At the r2SCAN+rVV10 level, BaCaTi2O6 [Amm2] (no spin) shows a volume of 12.4 Å^3/atom. According to HSE06, orthorhombic Cs3Mn2GeCl9 [Amm2] has a computed bandgap energy of 2.68 eV. At the r2SCAN level, monoclinic KPt3(CN)7 [C2] shows a ρ of 3.98 g/cm³, an energy relative to competing phases of 155 meV atom⁻¹ and a cohesive energy of 5.75 eV/atom. At the r2SCAN, from the optical spectrum level, orthorhombic Pd2As [Cmc2_1] shows a free-carrier plasma energy of 2.94 eV. According to r2SCAN, tetragonal Y2Pb2Sn [P4/mmm] has a volume of 29.2 Å^3/atom. At the r2SCAN level, cubic SrPb2O3 [P2_13] shows an enthalpy of formation of -1.67 eV/atom. At the r2SCAN level, monoclinic LaP3 [C2/m] shows a volume of 20.5 Å^3/atom. According to BEEF-vdW, cubic ScAu2Al [Fm-3m] (compare: mixture) has a BEEF-vdW formation energy of -0.654 eV/atom, a formation energy uncertainty from the BEEF-vdW ensemble of 0.135 eV/atom, a spread in the energy relative to the mixture of competing phases of 46 meV atom⁻¹ and a share of ensemble functionals that energetically favor it over the mixture of competing phases of 63 %. At the r2SCAN level, orthorhombic ScHfNi2H6 [Amm2] shows a net magnetization of 0.00 μB per atom. At the r2SCAN level, hexagonal LiSrPd [P-6m2] shows a ρ of 4.57 g/cm³, an energy relative to competing phases of 65 meV atom⁻¹, a cohesive energy of 2.85 eV/atom and a total DOS at the Fermi energy of 0.47 per eV per atom. According to r2SCAN+rVV10, from the Fermi surface, NaW3O9 [Pmmm] has an average plasma frequency of 3.05 eV. According to PBEsol, orthorhombic PdAu2O4 [Cmmm] has an enthalpy of formation of -0.24 eV/atom.